* supported Pd_5 cluster on bare TiN(100), most stable configuration found, no reaction with the surface: r2SCAN+rVV10 (remark: this method missed its lab check; the program warned about an electronic state) energy gain per atom on clustering of isolated adatoms (positive if clustering is favorable) 0.75 eV, binding energy of one atom to the rest of the adsorbed cluster, relative to an isolated adatom (positive if bound) 1.17 eV
* Si-decorated Σ5 (210)[001] symmetric tilt GB in face-centred cubic Cu, sitting substitutionally on Cu positions, solute excess counted as 3.5 solute atoms per nm²: LAK + Landauer transport (remark: the same calculation in r2SCAN missed its lab check on pure metals' clean boundaries; the solute changed the boundary's structure; may not be converged) solute-induced increase in specific grain boundary resistance 0.248 fΩ m², RA product 0.393 fΩ m², mean electron reflectivity 31.2 %, Landauer conductance per unit area 0.7943 ×10¹⁵ S/m²
* wurtzite-structure AlN containing 25 at.% beryllium and 25 at.% silicon relative to total cations, zero external stress, random alloy modelled by one Al<sub>24</sub>Be<sub>12</sub>Si<sub>12</sub>N<sub>48</sub> SQS: DFT-HSE06 (remark: this method missed its lab check) computed electronic band gap (counting any defect levels) 5.2 eV
* M-phase (P21/c) Hf<sub>0.5</sub>Zr<sub>0.5</sub>O<sub>2</sub> (-101) film with 8 layers of metal ions and vacuum on both sides, alternate-plane Hf/Zr ordering, with in-plane lattice relaxation, areas of the bulk-truncated slab, bare surfaces: one-shot HSE06 on r2SCAN+rVV10 orbitals and geometries (remark: not checked against measurements; the k-mesh can miss a band edge) average bulk-based EA of the two surfaces 2.13 eV
* Co (space group P63/mmc), Si on Co's site at the basal ⟨a⟩ edge dislocation, Burgers vector 1/3⟨11-20⟩, line along ⟨1-100⟩, glide plane (0001), one defect per 8.7 Å of line: r2SCAN on RPBE geometries (remark: this method missed its lab check in other metals; this method wrongly puts fcc cobalt below hcp) dislocation binding energy E<sub>b</sub> (E<sub>b</sub> > 0 means attraction) 0.08 eV
* an O vacancy in a stack of amorphous HfO2 between TiN(001) electrodes with 5.2 more O per nm², 2.1 Å from the electrode's outer plane at interface 1, at a site bonded to 1 Hf + 1 Ti, 8.6×10¹³ per cm²: LAK (remark: one site in one model; not checked against measurements) defect formation energy at the electrode Fermi level, referenced to O<sub>2</sub> molecules 3.88 eV, scavenging energy of this site's O into the electrode onto an inner N site, the displaced N moving towards or into the interface (negative if favorable) 4.50 eV, ΔE for O transfer from this site to the nearest interface (negative = exothermic) 2.08 eV
* Si (space group Fd-3m), interstitial magnesium atom at a pure-edge Lomer dislocation, Burgers vector 1/2⟨110⟩, line along ⟨110⟩, glide plane (001), core structure: 5/7 ring, one defect per 15.4 Å of line: HSE06 on r2SCAN geometries (remark: the same calculation in r2SCAN missed its lab check; the crystal between the cell's cores is strongly sheared) defect–dislocation binding energy at midgap E<sub>F</sub>, q = +1 at the core and q = +2 in the bulk, positive for attraction 0.95 eV, segregation energy to the dislocation for charge state +2, sign chosen so that positive means attraction 0.78 eV, segregation energy to the dislocation for charge state +1, sign chosen so that positive means attraction 1.30 eV
* amorphous indium gallium zinc oxide with an atomic ratio of In:Ga:Zn = 1:1:2, In atom (bonded to 5 O; to 6 O without the defect; 3.89 Å from the defect) at an O vacancy (charge +2; the missing O was bonded to 2 In and 1 Ga; nearest metals In at 2.2 Å, Ga at 2.5 Å, In at 2.5 Å, Zn at 3.4 Å and In at 3.9 Å): HSE06 on r2SCAN geometries (remark: such values missed their lab check, which had only other elements; a learned potential made the glass; includes a lasting rearrangement of the glass) indium-115 quadrupolar coupling C_Q 113 MHz
* InGaZnO4 (space group P2/m), Al on Zn's site next to interstitial O, Ga and Zn ordered in rows, charge 0, spin 1/2, about C1 symmetry, nucleus: O with 1 Al at 1.82 Å, 1 Ga at 1.82 Å, 1 O at 2.05 Å and 1 Zn at 2.24 Å, part of the defect, 2.05 Å from the atom with the most spin: DFT-HSE06 (remark: this charge is never the stable one; the sign means little, as η is near 1) e²qQ/h for ¹⁷O -5.46 MHz, asymmetry of the EFG tensor 0.98
* amorphous indium gallium zinc oxide with an atomic ratio of In:Ga:Zn = 2:3:1, Ga atom (bonded to 4 O; 2.08 Å from the defect) at an O vacancy holding one H (charge -1; as H on metal; the missing O was bonded to 1 In, 2 Ga and 1 Zn; nearest metals Zn at 1.5 Å, Ga at 1.8 Å, Ga at 2.1 Å, Zn at 2.6 Å and In at 3.6 Å): DFT-r2SCAN (remark: such values missed their lab check; a learned potential made the glass; metals trap two of the electrons, and in HSE06 such forms are almost never as stable as charge +1; the sign means little, as η is near 1) ⁷¹Ga quadrupole coupling C_Q (eQV_zz/h) -25.0 MHz, asymmetry η<sub>Q</sub> of the quadrupole coupling tensor 0.94
* CH3CH(CH3)CH3 adsorbed on Mo/N-terminated β-Mo2N(001): RPBE//rev-vdW-DF2 (remark: the same calculation in rev-vdW-DF2 missed its lab check) chemisorption or physisorption energy (negative if bound) 0.28 eV, ΔE<sub>f</sub> [CH<sub>4</sub>(g)/H<sub>2</sub>(g) reference] 2.65 eV
* trigonal YOF, Zn<sub>Y</sub>, chemical potentials referenced to the elemental phases: r2SCAN with HSE06 band edges (remark: not checked against measurements) formation energy ΔE<sub>f</sub> with the Fermi level at the center of the bandgap 6.78 eV, favored charge state for the Fermi level at the gap center -1 e
* He + Pb system (two neutral atoms in free space), lowest electronic state found, interaction energy divided by the bare nuclear Coulomb repulsion: scalar-relativistic r2SCAN (remark: not checked against measurements; lacks spin-orbit coupling, which matters here) V(r)/[Z₁Z₂e²/(4πε₀r)] at a separation of 2 Å 0.000390, V(r)/[Z₁Z₂e²/(4πε₀r)] at a separation of 2.2 Å 0.000172, V(r)/[Z₁Z₂e²/(4πε₀r)] at a separation of 2.4 Å 6.51e-05, V(r)/[Z₁Z₂e²/(4πε₀r)] at a separation of 2.6 Å 1.62e-05
* gas-phase ion-pair formation e⁻ + InMe2(hfac) → InMe(hfac)⁺ + CH3⁻ + e⁻, hfac: hexafluoroacetylacetonato: B2GP-PLYP-D3(BJ)//ωB97X-D3(BJ) (remark: not checked against measurements) thermochemical threshold at 0 K 9.48 eV
* production of SiH<sub>3</sub>⁻ plus P(SiH<sub>3</sub>) by dissociative attachment of a free electron to vapor-phase P(SiH<sub>3</sub>)<sub>2</sub>: PBE0-D3(BJ)//ωB97X-D3(BJ) (remark: not checked against measurements) thermochemical threshold at 0 K 1.58 eV
* α-quartz SiO2 (space group P3221), interstitial F next to interstitial H, charge -1, spin 1/2, about C1 symmetry, nucleus: H with 1 Si at 2.18 Å and 3 O at 2.29 to 2.43 Å, part of the defect and with the most spin: r2SCAN on HSE06 geometries (remark: this charge is never the stable one) ¹H Fermi contact coupling 1397 MHz, electron–nuclear dipolar coupling A<sub>dip</sub> of ¹H (A∥ = A<sub>iso</sub> + 2A_dip) 3.18 MHz, local spin population from Voronoi analysis 0.795 electrons
* CH<sub>3</sub>C* + O* → CH<sub>2</sub>C* + OH* on Ru(10-11): rev-vdW-DF2 stretched C-H bond length in the TS geometry (bond breaking) 1.58 Å, H-O separation at the saddle point for the nascent bond 1.14 Å, abs(ν<sub>imag</sub>) at the TS, rigid slab 1152 cm-1, q<sub>Bader</sub>(ads) at the TS -1.17 e, ZPE correction to E<sub>a</sub>,fwd -0.16 eV
* adsorbate-free TiN(100) paired with non-crystalline SiO<sub>2</sub> bearing 4.1 OH per square nanometre, initial uptake of (2,4-dimethylpentadienyl)(ethylcyclopentadienyl)ruthenium after the inhibitor acetic acid (100 Pa; a full layer wherever it stays), 10 Pa precursor partial pressure: transition-state theory on optB88-vdW//r2SCAN+rVV10 (no better than guessing on published processes) (remark: r2SCAN+rVV10 missed its lab check on sticking probabilities; first steps on ideal surfaces, not a film's selectivity; one patch of a glass that a learned potential made; the slab has a lower form; this approach missed its lab check on selectivity; uptake on SiO2 is rough; uptake on TiN(100) may be too low) lg of the uptake rate on TiN(100) relative to that on SiO<sub>2</sub>, at 150 °C -50.7
* Al<sub>2</sub>O<sub>3</sub> (amorphous) between the (0001) faces of two ruthenium electrodes, O atom (bonded to 1 Al at 1.72 Å and 1 Ru at 1.95 Å with an angle of 116°; 1.9 Å into the amorphous Al2O3 from the electrode's outer plane) in a stack: PBEsol ΔSCF on r2SCAN geometries (remark: atoms' shifts narrowly missed their lab check; one small model of the interface; the stack has a lower, rebuilt form; the shift's zero is unsure by a few tenths of an eV) O 1s peak shift toward higher binding energy from the average position in a-Al<sub>2</sub>O<sub>3</sub> at 3 to 5.5 Å from the metal surface -2.00 eV, O 1s core-level shift in the initial-state approximation with respect to the mean line in the amorphous Al<sub>2</sub>O<sub>3</sub> between 3 and 5.5 Å from the metal -0.21 eV, core-hole screening contribution to the O 1s shift with respect to the average line in the amorphous Al<sub>2</sub>O<sub>3</sub> between 3 and 5.5 Å from the metal -1.79 eV
* interstitial O near the interface of Si4O5N2 on Si(001), 0.9 Å into the Si from interface 2, bonded to 2 Si at charge 0: HISS (remark: one site in one model; shallow levels aren't counted) stable charge state throughout the Si band gap 0.00 e
* bare Mo(110), bis(ethylbenzene)molybdenum adsorbed on a full inhibitor layer of butylphosphonic acid (bound by BuPO3H2 → PC4H10O3* + ½ H2; 5.9 per nm²), less one molecule per cell,, 1.54 nm² cell: transition-state theory on optB88-vdW//r2SCAN+rVV10 (remark: not checked against measurements; the reference layer relaxed to a lower form; with estimated vibrations) log10 of the rate coefficient for molecular desorption in s⁻¹ at 150 °C 10.7, log10 of the rate coefficient for molecular desorption in s⁻¹ at 250 °C 12.2
* Σ37 (610)[001] symmetric tilt grain boundary in fcc Rh: DFT-r2SCAN (remark: this method missed its lab check) GB energy 1.553 J/m², areal excess volume 0.30 Å
* O⁺ fragment ion production via e⁻ + IrO<sub>2</sub>I<sub>2</sub> → IrOI<sub>2</sub> + O⁺ + 2e⁻ in the gas phase: PBE0-D3(BJ)//ωB97X-D3(BJ) (remark: not checked against measurements) thermochemical threshold at 0 K 17.21 eV
* gas-phase dissociative ionization e⁻ + AlH3(OMe2) → AlH3 + Me2O⁺ + 2 e⁻: PBE0-D3(BJ)//ωB97X-D3(BJ) (remark: not checked against measurements) thermochemical threshold at 0 K 10.53 eV